lanthanum palladium aluminum germanide LaPdAl$_4$Ge$_2$ [R$\bar{3}$m]; r2SCAN meta-GGA; formation energy: -0.64 eV per atom
iridium palladium arsenide IrPdAs [P4/nmm]; r2SCAN meta-GGA; formation energy: -0.27 eV per atom
lithium americium bromide LiAm$_2$Br$_6$ [C2/m]; r²SCAN+rVV10; formation energy: -1.89 eV per atom
intermetallic La$_2$Mg [I4/mmm]; r2SCAN meta-GGA; formation energy: -0.09 eV per atom
Ac₂PuN₄ [I4/mmm]; r2SCAN meta-GGA; formation energy: -1.29 eV per atom
intermetallic La$_5$Ru$_3$ [P$\bar{1}$]; r2SCAN meta-GGA; formation energy: -0.27 eV per atom
Sc3ZnC [Pm-3m]; r2SCAN meta-GGA; formation energy: -0.52 eV per atom
C12H11HgI2N9O [P-1]; r²SCAN+rVV10; formation energy: -0.03 eV per atom